GGA-PBEsol predicts that a Nb2WCN2(010) slab (space group Amm2) (8.8 Å film) has a work function φ of 4.3 eV. PW91 predicts that a 2D form of BiSbSeTe2 has an electron affinity of 4.6 eV. GGA-PBEsol predicts that a sheet of Fe2AsCl (space group P4mm) (2 layers) (remark: doubtful) has a work function φ of 5.2 eV. r²SCAN predicts that a Ge2SiC(11-20) slab (space group P3m1) (8.8 Å film) (remark: doubtful: it includes the strain energy of another functional's geometry) has an E_surf of 0.4 J m-2. GGA-PBEsol predicts that tin ditelluride (SnTe2) (space group I41/amd) has an a of 8.019 Å and a unit-cell edge length c of 11.34 Å. RPBE predicts that TiTaNi2Al4 (space group Pmm2) has a volume per atom of 15 Å3/atom. WC predicts that a ZnSnCTe(11-20) slab (space group R3m) (7.6 Å film) has an electron affinity of 4.3 eV. GGA-PBEsol gives a Pt2GeSi(010) slab (space group Pmc21) (6.0 Å film) a nearest-neighbor distance averaged over all atoms of 2.370 Å, a film thickness measured between the outermost atomic centers of 4.453 Å and a shortest interatomic distance of 2.315 Å. AM05 predicts that Ba2TiRuO6 (space group P4/mmm) has a DOS near EF (about ±0.4 eV) of 0.354 states/eV per atom, a spin polarization P close to the Fermi level of 1.95 % and a largest on-site spin moment of 0.119 μ_B. DFT-LDA predicts that a Ga3Al2P3As2(11-20) slab (space group R3m) (5.8 Å film) has an E_surf of 1.0 J m-2. r²SCAN predicts that Fe substituting for Ni in NiSb3 (space group Im-3) (25% Fe) has a DOS near EF (about ±0.4 eV) of 0.377 states/eV per atom. GGA-PBEsol gives a GdYN2(110) slab (space group P4/mmm) (9.8 Å film) a nearest-neighbor distance averaged over all atoms of 2.335 Å, a film thickness measured between the outermost atomic centers of 7.286 Å and a shortest interatomic distance of 2.313 Å. GGA-PBEsol gives a neutral missing antimony atom in SrPtSb (space group P-6m2) (under +0.75% of biaxial strain in the (0001) plane (on the ordered crystal's own axes), 24-atom cell) an average displacement of first-nearest-neighbor atoms away from the defect site of 0.189 Å and a largest displacement of a host atom of 0.189 Å. PBE+D3 gives zinc tin nitride (ZnSnN2) (space group P-6m2) (remark: doubtful: it includes the strain energy of another functional's geometry) an E_f of 0.3 eV/atom. GGA-PBE gives the (10-10) facet of gallium selenide (GaSe) (space group P63/mmc) (13.0 Å film) an E_surf of 0.3 J m-2. r2SCAN+rVV10 gives a (11-20) slab of Hg2Zn3S5 (about 8 Å thick (on the ordered crystal's own axes), with Te for the outermost S) a theoretical direct band gap of 1.856 eV. RPBE predicts that the (10-10) facet of aluminum nitride (AlN) (16.2 Å film) has an electron affinity of 2.7 eV. Experiment gives AlN (wurtzite, P63mc) an electron affinity of 1.9 eV (298 K). MACE-MPA-0 (machine-learned potential) gives boron replacing oxygen (4-fold site) in KNb4O5F (space group P4/mmm) (1 in 15) an energy of substitution of 5.8 eV. PBE+D3(BJ) gives a neutral missing cesium atom in alpha-cesium chloride (32-atom cell) (remark: doubtful: the moment doesn't fit the electron count, so bands are partly filled on this k-mesh) a total spin magnetic moment of the cell of 0.775 μ_B and a largest on-site spin moment of 0.059 μ_B. DFT-LDA gives S substituting for P in Ga2NP (space group P3m1) (under -4.5% of biaxial strain in the (0001) plane, 25% S) a DOS near EF (about ±0.4 eV) of 0.150 states/eV per atom. GGA-PBE gives an Al2Pd3(110) slab (space group I4/mmm) (8.7 Å film) a nearest-neighbor distance averaged over all atoms of 2.528 Å, a film thickness measured between the outermost atomic centers of 6.603 Å and a shortest interatomic distance of 2.460 Å. GGA-PBE predicts that an orthorhombic barium fluoride(010) slab (space group Pnma) (8.2 Å film) has an ionization potential of 6.9 eV. r²SCAN predicts that niobium replacing molybdenum (site 1 of 4) in TiMo7 (space group Cmmm) (7.14% Nb) has a DOS near EF (about ±0.4 eV) of 0.563 states/eV per atom. GGA-PBEsol gives a zinc-blende hafnium carbide(110) slab (3.6 Å film) an electron affinity of 3.2 eV.